Task: estimate the transition-state theory on rev-vdW-DF2//r2SCAN+rVV10 result for the etch step (*Si)2(*SiF)SiF + HF(g) → (*Si)(*SiF)SiF2 + *SiH (HF breaking the Si-Si back bond) on mono-F-terminated Si(100)-(2×1) (one F bonded to each dimer atom) (A = 1.18 nm² per surface cell) (remark: r2SCAN+rVV10 missed its lab check on barriers).
Answer: log10 of the pseudo-first-order rate constant in s⁻¹ per free site, from the gas at 1 Torr and 25 °C -15.5, log10 of the pseudo-first-order rate constant in s⁻¹ per free site, from the gas at 1 Torr and 250 °C -7.6, log10 of the pseudo-first-order rate constant in s⁻¹ per free site, from the gas at 1 Torr and 600 °C -3.3, common logarithm of the elementary-step rate constant in s⁻¹ at 25 °C, referenced to the adsorbed state -11.2, common logarithm of the elementary-step rate constant in s⁻¹ at 250 °C, referenced to the adsorbed state -1.2 and common logarithm of the elementary-step rate constant in s⁻¹ at 600 °C, referenced to the adsorbed state 4.2